Computed values

Task: estimate the DFT (r2SCAN) result for neutral interstitial N (Nᵢ) in ordered Sc₀.₅Al₀.₅N (R-3m) (supercell of 32 atoms).
Answer: maximum atomic displacement in the host lattice 0.648 angstrom